SevenNet-l3i5 (machine-learned potential) run on Y2ScAlO6 (R-3), Ca(Sc), 1 in 4 finished: substitutional energy = 3.62 eV
PBEsol run on KCd4P3 (R-3m), Ga(Cd) (3-fold site), 1 in 16 (remark: doubtful) finished: substitutional energy = 0.15 eV
r2SCAN run on zirconium monosulfide (ZrS) (P4/nmm), Ti(Zr), 1 in 16 finished: substitutional energy = 0.53 eV
HSE06 run on Sn2AsTe (P-3m1), Cl(Te) (site 2 of 2), 1 in 9 finished: substitutional energy = -0.80 eV
HSE06 run on ScIn2AlN4 (Amm2), Hf(Sc), 1 in 4 (remark: doubtful: it includes the strain energy of another functional's geometry) finished: substitutional energy = 0.72 eV
r2SCAN+rVV10 run on La2NiAl4Ge2 (I4/mmm), Ca(La), 1 in 8 finished: substitutional energy = 0.45 eV
HSE06 run on GeSiN2O (Pc), F(O) (next to 1 Ge and 1 Si), 1 in 8 finished: substitutional energy = 1.37 eV
PBEsol run on SrCaRh2Ge2 (P4mm), Sc(Ca), 1 in 4 finished: substitutional energy = -0.11 eV
rVV10 run on 1T-TaS2 (P-3m1), Pb substituting for Ta, 1 in 18 finished: substitutional energy = 3.41 eV
PBEsol run on LaCoAl6 (P4/mmm), Ge(Al) (5-fold site), 1 in 24 finished: substitutional energy = -0.78 eV
r2SCAN run on MnAl12 (Im-3), W substituting for Mn, 1 in 4 finished: substitutional energy = -0.09 eV
r2SCAN run on Co2AlGe (P4/mmm), Si substituting for Ge, 1 in 8 finished: substitutional energy = -0.93 eV
PBEsol run on BaScP2O8 (P-3m1), Si(P), 1 in 6 finished: substitutional energy = 1.86 eV
vdW-DF-cx run on AlBAs2 (P-4m2), Se(As) (next to 2 Al and 2 B), 1 in 16 (remark: doubtful: it includes the strain energy of another functional's geometry) finished: substitutional energy = 0.57 eV
HSE06 run on Cs2LiBi (Cmcm), Sn(Bi), 1 in 8 finished: substitutional energy = 1.60 eV
r2SCAN+SOC run on A15 triniobium germanide, Zn(Nb), 1 in 24 finished: substitutional energy = 0.40 eV
r2SCAN run on SrMg2SnSi (I4mm), Ga(Sn), 1 in 5 finished: substitutional energy = 0.11 eV
r2SCAN run on ditantalum silicide (Ta2Si) (Pnma), Co(Ta) (10-fold site), 1 in 16 finished: substitutional energy = 1.09 eV
PBEsol run on zinc-blende magnesium selenide (F-43m), Nb(Mg), 1 in 27 finished: substitutional energy = 4.04 eV
SevenNet-l3i5 (machine-learned potential) run on ScCu5Sn2 (P4/mmm), Y(Sc), 1 in 4 finished: substitutional energy = -0.01 eV
r2SCAN+rVV10 run on In3GaAl2N6 (C2), Mg(Al), 1 in 8 finished: substitutional energy = 3.12 eV
r2SCAN+SOC run on NbIr (P4/mmm), Ta substituting for Ir, 1 in 16 (remark: doubtful: it includes the strain energy of another functional's geometry) finished: substitutional energy = 1.26 eV
HSE06 run on Ag5In (P-62m), Pb(In), 1 in 6 finished: substitutional energy = 0.64 eV
PBEsol run on MgAg2SnSe4 (I-42m), Mn substituting for Ag, 1 in 10 finished: substitutional energy = 0.15 eV
SevenNet-0 (machine-learned potential) run on Sr2Rh2Ga3 (C2/m), Ni(Rh), 1 in 8 (remark: doubtful: it relaxed to a cell whose proportions differ from the given one's by over 8%) finished: substitutional energy = 0.73 eV
PBEsol run on Pd3Ni (I4/mmm), Mn(Ni), 1 in 8 finished: substitutional energy = -0.83 eV
r2SCAN-L run on C54 TiSi2 (Fddd), Cd substituting for Ti, 1 in 12 (remark: doubtful: it includes the strain energy of another functional's geometry) finished: substitutional energy = 4.12 eV
PET-OMat-S (machine-learned potential) run on Y2Pd9Te (P4/mmm), Pt(Pd) (site 2 of 4), 1 in 36 finished: substitutional energy = -0.21 eV
LDA run on K3ScCl6 (R-3), Y(Sc), 1 in 4 (remark: doubtful: it includes the strain energy of another functional's geometry) finished: substitutional energy = -0.43 eV
LDA run on Bi3Sb3S2Te7 (P1), I(Te) (site 1 of 7), 1 in 14 (remark: doubtful: it includes the strain energy of another functional's geometry) finished: substitutional energy = -0.29 eV
r2SCAN+rVV10 run on MnCoPd3Ni3 (P4mm), Li(Ni) (next to 2 Co, 2 Mn, 6 Ni and 2 Pd), 1 in 12 (remark: doubtful: the cells may be in different spin or electronic states, so their differences needn't come from the stated change) finished: substitutional energy = -0.07 eV
MACE-MPA-0 (machine-learned potential) run on melilite-type Ba2MgGe2O7, Cl(O) (next to 1 Ge), 1 in 14 finished: substitutional energy = 2.25 eV